First-principles data

1. bare wurtzite ZnO(10-10) surface, F atom (in F5W; bonded to W; F-W 1.87 Å) of the adsorbed product of the step WF6 → WF5* + F*, adsorption density 0.75 nm⁻²: r²SCAN ΔSCF on r²SCAN+rVV10 geometries (remark: not checked against measurements; the product may have lower forms; less sure, as electrons probably drifted into a level that the hole pulls down) core-level F 1s binding-energy shift (relative to F bonded to W in gaseous WF6) -3.17 eV, final-state (screening) part of the F 1s shift (relative to F bonded to W in gaseous WF6) -1.58 eV
2. TiN(111) with a complete NH monolayer at the would-be N positions, F atom (bonded to Ti of the surface; one of 2 alike) of reacted XeF2 (split into Xe (with no bond to the surface) and 2 × F (on Ti)), adsorption density 1.08 nm⁻²: PBEsol ΔSCF on r²SCAN+rVV10 geometries (remark: not checked against measurements; an idealized termination; other products may be lower) core-level F 1s binding-energy shift (relative to F bonded to Xe in gaseous XeF2, after adding the adsorbate-free surface's work function) -5.03 eV
3. N2OSi2 (Cmc21), aluminum substituting for silicon neighboring fluorine substituting for oxygen, charge 0, atom: F with 1 Si at 1.70 Å and 1 Al at 1.83 Å, part of the defect: HSE06 ΔSCF on r²SCAN geometries (remark: such values missed their lab check, which had only other elements) core-level F 1s binding-energy shift (relative to F on O's site at charge +1) -0.80 eV
4. bare monoclinic ZrO2(-111), F atom (bonded to C; one of 5 alike) of intact adsorbed hexafluoroacetylacetone (enol), coverage 0.75 per nm²: PBEsol ΔSCF on r²SCAN+rVV10 geometries (remark: not checked against measurements; at best metastable, as a reacted form is lower) core-level F 1s binding-energy shift (relative to F bonded to C in gaseous Hhfac, a mean over 5 such atoms) -1.40 eV
5. La2O3(0001) (hexagonal, hydroxylated, 10.0 OH/nm²), F atom (bonded to La of the surface; accepting 3 H bonds from O) of reacted HF (split into F (on La) and H (on O)), adsorption density 0.83 nm⁻²: r²SCAN ΔSCF on r²SCAN+rVV10 geometries (remark: not checked against measurements; one of several forms of this termination; the surface is metastable, as it has a lower form; other products may be lower; a little less sure, as it converged slowly) core-level F 1s binding-energy shift (relative to F bonded to H in gaseous HF) -7.10 eV, final-state (screening) part of the F 1s shift (relative to F bonded to H in gaseous HF) -3.60 eV
6. fluorinated (001) surface of monoclinic HfO2 with a bridging F coverage of 7.6 nm⁻², F atom (bonded to 3 Hf of the surface) of reacted F2 (split into 2 × F (on Hf)), adsorption density 0.95 nm⁻²: HSE06 ΔSCF on r²SCAN+rVV10 geometries (remark: not checked against measurements; one of several forms of this termination; the surface is metastable, as it has a lower form; other products may be lower) core-level F 1s binding-energy shift (relative to F bonded to F in gaseous F2) -5.25 eV
7. NH2/NH-terminated a-Si3N4 (4.3 NH2 nm⁻², 4.3 NH nm⁻²), F atom (in C4F5; bonded to C; F-C 1.31 Å; one of 2 alike) of reacted hexafluorobutadiene (split into C4F5 (on N) and F (on Si)), adsorption density 0.86 nm⁻²: PBEsol ΔSCF on r²SCAN+rVV10 geometries (remark: not checked against measurements; one small patch, and a learned potential made the glass; the surface is metastable, as it has a lower form; other products may be lower) core-level F 1s binding-energy shift (relative to F bonded to C in gaseous C4F6, F-C 1.31 Å) -2.29 eV
8. α-quartz GeO2, fluorine substituting for oxygen neighboring a vacancy on the oxygen sublattice, charge +1, atom: F with 1 Ge at 1.74 Å, part of the defect: PBEsol ΔSCF on r²SCAN geometries (remark: such values missed their lab check, which had only other elements) core-level F 1s binding-energy shift (relative to F on O's site at charge +1) -1.82 eV
9. 4H-CSi (P63mc), aluminum substituting for silicon neighboring fluorine substituting for carbon, 4H polytype, charge 0, on the C site with 4 Si at 1.89 Å and the Si site with 4 C at 1.89 to 1.90 Å, atom: F with 1 Si at 1.70 Å and 1 Al at 1.85 Å, part of the defect: r²SCAN ΔSCF (remark: such values missed their lab check, which had only other elements) core-level F 1s binding-energy shift (relative to F on C's site at charge +1) -0.51 eV, initial-state part of the F 1s shift (relative to F on C's site at charge +1) -0.74 eV, final-state (screening) part of the F 1s shift (relative to F on C's site at charge +1) 0.23 eV
10. bare Si0.5Ge0.5(100), with buckled dimers (p(2×2)), F atom (in FN; bonded to N) of reacted NF3 (split into FN (on Ge and Si), F (on Si) and F (on Ge)), coverage 0.82 per nm²: HSE06 ΔSCF on r²SCAN+rVV10 geometries (remark: not checked against measurements; one random arrangement of the alloy; other products may be lower; less sure, as electrons probably drifted into a level that the hole pulls down) core-level F 1s binding-energy shift (relative to F bonded to N in gaseous NF3) -5.36 eV
11. anatase TiO2(001) hydroxylated to 4.7 terminal OH groups/nm², F atom (bonded to Mo, and to Ti of the surface; F-Mo 2.06 Å, F-surface Ti 2.03 Å) of intact adsorbed MoF6, adsorption density 0.78 nm⁻²: HSE06 ΔSCF on r²SCAN+rVV10 geometries (remark: not checked against measurements; the real surface's full reconstruction is left out; at best metastable, as a reacted form is lower) core-level F 1s binding-energy shift (relative to F bonded to Mo in gaseous MoF6) -2.16 eV
12. bare θ-TaN(0001), ending in Ta, F atom (bonded to 3 Ta of the surface; one of 2 alike) of reacted MoF6 (split into F4Mo (on Ta) and 2 × F (on Ta)), coverage 1.12 per nm²: RPBE ΔSCF on r²SCAN+rVV10 geometries (remark: not checked against measurements; the surface is metastable, as it has a lower form; other products may be lower) core-level F 1s binding-energy shift (relative to F bonded to Mo in gaseous MoF6, after adding the adsorbate-free surface's work function) -2.19 eV
13. RuAl(110) (clean surface), F atom (in C4F3; bonded to C; F-C 1.34 Å) of reacted hexafluorobutadiene (split into 3 × F (on Al and Ru) and C4F3 (on Al and Ru)), adsorption density 1.00 nm⁻²: RPBE ΔSCF on r²SCAN+rVV10 geometries (remark: not checked against measurements; other products may be lower) core-level F 1s binding-energy shift (relative to F bonded to C in gaseous C4F6, F-C 1.35 Å, after adding the adsorbate-free surface's work function) -2.72 eV
14. adsorbate-free Ta (110) facet, F atom (in F4W; bonded to W) of reacted WF6 (split into F4W (on Ta) and 2 × F (on Ta)), adsorption density 0.81 nm⁻²: RPBE ΔSCF on r²SCAN+rVV10 geometries (remark: not checked against measurements; other products may be lower) core-level F 1s binding-energy shift (relative to F bonded to W in gaseous WF6, after adding the adsorbate-free surface's work function) -4.07 eV
15. sphalerite-type ZnS(110) with one H2S for each top-layer Zn, one third of them dissociated into SH and H, F atom (in F5W; bonded to W; F-W 1.86 Å; one of 4 alike) of the adsorbed product of the step S-H* + WF6 → S-WF5* + HF, adsorption density 0.82 nm⁻²: r²SCAN ΔSCF on r²SCAN+rVV10 geometries (remark: not checked against measurements; the surface is metastable, as it has a lower form; the product may have lower forms; less sure, as electrons probably drifted into a level that the hole pulls down) core-level F 1s binding-energy shift (relative to F bonded to W in gaseous WF6) -3.41 eV, final-state (screening) part of the F 1s shift (relative to F bonded to W in gaseous WF6) -1.77 eV
16. 2×1-reconstructed Ge(100) slab with both atoms of every dimer singly H-terminated, F atom (bonded to Ge of the surface; 0.1 Å above the adsorbate-free surface's top heavy atom) of reacted ClF3 (split into ClF (on H) and 2 × F (on Ge)), adsorption density 0.78 nm⁻²: r²SCAN ΔSCF on r²SCAN+rVV10 geometries (remark: not checked against measurements; other products may be lower) core-level F 1s binding-energy shift (relative to F bonded to Cl in gaseous ClF3, a mean over 3 such atoms) -4.49 eV, initial-state part of the F 1s shift (relative to F bonded to Cl in gaseous ClF3, a mean over 3 such atoms) -2.32 eV, final-state (screening) part of the F 1s shift (relative to F bonded to Cl in gaseous ClF3, a mean over 3 such atoms) -2.17 eV
17. O4SiZr (I41/amd), fluorine substituting for oxygen neighboring a vacancy on the silicon sublattice, charge -3, atom: F with 2 Zr at 2.04 to 2.23 Å and 2 O at 2.41 to 2.59 Å, part of the defect: HSE06 ΔSCF on r²SCAN geometries (remark: such values missed their lab check, which had only other elements) core-level F 1s binding-energy shift (relative to F on O's site at charge +1) -4.43 eV